DFT results

| Formula | Space group | System | Method | Remark | Surface energy γ [J/m2] |
|---|---|---|---|---|---|
| AlB3N2P2 | Cm | (010) facet, thickness t = 7.6 Å | rSCAN | doubtful: it includes the strain energy of another functional's geometry | 0.6 |